First-principles data

NaAlP2S6 (space group Fdd2, no. 43) was studied in r2SCAN, without spin-orbit coupling, over all directions, where its mean electron effective mass equals 0.88 electron masses.
Within r2SCAN+rVV10, AgCu3Al4Se8 (space group P1, no. 1) is found to have a bulk modulus of 72 GPa.
Within the study of a defect (r2SCAN+rVV10, against HSE06's band edges), Sn on the Sc site in Sc2GeSe4 (space group Fd-3m, no. 227) is found to have a defect's formation energy in mid-gap, under the growth that favours it of 0.03 eV.
Within DFT (r2SCAN), LaY15Au16 (space group Fm-3m, no. 225) is found to have a net magnetic moment of 0.0 μB per atom.
V2Rh5Si (space group Pbam, no. 55) was studied in DFT (r2SCAN), where its largest atomic moment equals 1.10 μB, its magnetisation equals 0.00 T, its size of the spin polarisation at Fermi level equals 0.00 % and its lead of parallel spins over the best other order equals -8 meV per magnetic atom.
Cs4BaI6 (space group R-3c, no. 167) was studied in DFT (r2SCAN), where its net magnetic moment equals 0.0 μB per atom.
The (110) surface plane of Ti3Si (space group P4_2/n, no. 86) was studied in the study of adsorption in HSE06 (starting from r2SCAN's structures), where its adsorption energy of H by HSE06 equals -1.30 eV, its adsorption energy of N by HSE06 equals -3.24 eV and its adsorption energy of H less that of N by HSE06 equals 1.94 eV.
Bi2Sn5S8 (space group P-3m1) was studied in HSE06+D3, where its theoretical least direct gap equals 0.24 eV, its theoretical band gap with spin-orbit coupling equals 0.00 eV, its density equals 5.88 g/cm³ and its energy above competing phases equals 80 meV/atom.
Within DFT (r2SCAN), the (0001) surface plane of Fe4Ti2O9 (space group P-3, no. 147) is found to have a work function of 4.0 eV.
The (113) surface plane of MnFe4 (space group Fmmm, no. 69) was studied in DFT (r2SCAN), where its surface energy equals 2.3 J/m².
Within DFT (r2SCAN), Hf3Cu3N (space group Fd-3m, no. 227) is found to have a volume of 14 Å³ per atom.
AgCuIn2S4 (space group I-4, no. 82) was studied in hybrid DFT (HSE06), where its theoretical band gap equals 1.2 eV.
The (102) surface plane of Ca5Ni2Sb (space group I4/mcm, no. 140) (spin polarization neglected) was studied in DFT-PBEsol, where its surface energy equals 0.7 J/m².
Within DFT (r2SCAN), Co4Ni3 (space group R-3m, no. 166) is found to have a net magnetic moment of 1.3 μB per atom.
Within rev-vdW-DF2, HgRe2O8 (space group P-3m1, no. 164) is found to have a formation energy of -1.4 eV per atom.
Within RPBE, the (10-10) surface plane of La5Ru19P12 (space group P-62m, no. 189) is found to have an adsorption energy of H by RPBE of -0.776 eV.
Within DFT (r2SCAN), MgHgSe2 (space group I-42d) is found to have a volume of 28 Å³ per atom.
Ni2Ga2Si (space group P-3m1, no. 164) was studied in DFT (r2SCAN), where its density equals 7.27 g/cm³, its energy above competing phases equals 22 meV/atom, its cohesive energy equals 4.33 eV/atom and its states at Fermi level equals 0.24 per eV per atom.
Within DFT (r2SCAN), BiO(NO3) (space group Aem2, no. 39) is found to have an electronic permittivity by r2SCAN of 3.98.
Within DFT (r2SCAN), CaPtAl6 (space group P4/mmm, no. 123) is found to have a shear modulus of 41 GPa and a Young's modulus of 107 GPa.
Within DFT (r2SCAN), Na2Cu3Ge4O12 (space group P-1, no. 2) is found to have a shear modulus of 37 GPa and a Young's modulus of 93 GPa.
Within r2SCAN, against HSE06's band edges, an interstitial Au atom in Sr3MgSi2O8 (space group C2/c, no. 15) is found to have a defect's donor level, below the conduction-band bottom of 2.60 eV, a defect's deepest level, from the nearer band edge of 2.60 eV and a defect's acceptor level, above the valence-band top of 3.98 eV.
The (001) surface plane of Pd5InAs (space group P4/mmm, no. 123) was studied in DFT-PBEsol, where its work function equals 5.2 eV.
Within r2SCAN+rVV10, CdSe (space group P6_3mc, no. 186) is found to have an electrons' distance to the next band at their edge of 0.91 eV, a holes' least distance to the next band, among the states near their edge of 0.00 eV, a hole mass in the lightest direction of 1.08 mₑ, a hole mass in the heaviest direction of 1.24 mₑ, a distance from the holes' edge to the other spin's of 0.00 eV and a holes' distance to the next band at their edge of 0.00 eV. When CdSe (wurtzite, P63mc) is measured, the hole mass is 0.63 m_e (density-of-states, valence band v1).
The (010) surface plane of Ag5Se3 (space group P-1, no. 2) was studied in DFT (r2SCAN), where its work function equals 5.4 eV.
Within DFT (r2SCAN), Dy5Hf3N8 (space group R-3m, no. 166) is found to have an elongation of the equilibrium shape of 1.01, a flatness of the equilibrium shape of 1, a share of the equilibrium shape on its main form of face of 100 %, a mean surface energy of the equilibrium shape of 1.38 J/m², a formation energy of a 5 nm particle of -1.837 eV per atom and a sphericity of the equilibrium shape of 0.81.
orthorhombic Bi2WO6 (space group Pca2_1, no. 29) was studied in r2SCAN+rVV10, where its net magnetic moment equals 0.0 μB per atom.
Within DFT (r2SCAN), the (021) surface of ThNi5Si3 (space group Cmcm) (no spin) is found to have a surface energy of 2.1 J/m².
Within r2SCAN+rVV10, HgZn2Te2S (space group Cmc2_1, no. 36) is found to have a formation energy of -0.5 eV per atom.
Na2SnSe3 (space group P2_1/c, no. 14) was studied in DFT-PBEsol, where its shear modulus equals 7 GPa and its Young's modulus equals 18 GPa.
The (101) surface plane of Ag2MgGeSe4 (space group I-4, no. 82) was studied in DFT (r2SCAN), where its surface energy equals 0.4 J/m².
Within DFT (r2SCAN), YZr3N4 (space group R-3m, no. 166) is found to have a density of 6.91 g/cm³, an energy above competing phases of 13 meV/atom and a states at Fermi level of 0.29 per eV per atom.